Calculated properties

Q: What does DFT-r2SCAN give for cobalt monoaluminide (CoAl) (space group P3m1)?
A: The total magnetic moment per atom is 0.68 μB per atom.

Q: What does DFT-PBEsol give for the point defect F_O in Ca6Ge2O (space group P2_1/c) (1-in-4 replacement)?
A: The computed largest energy gap near the Fermi level is 0.322 eV and the computed electronic gap between occupied and empty levels is 0.000 eV.

Task: estimate the r2SCAN+SOC result for the point defect Ir_i^{0} in CaTi2Ir2 (space group I4/mmm) (25-atom simulation cell).
Answer: mean density of states in a window of roughly ±0.4 eV centred on EF 0.572 states/eV per atom

Task: estimate the DFT-r2SCAN result for a (001)-oriented slab of CsLiPbSe2 (≈10-Å-thick layer with the outermost Cs substituted by Tl, indices in the ordered crystal's lattice basis).
Answer: computed band gap 1.46 eV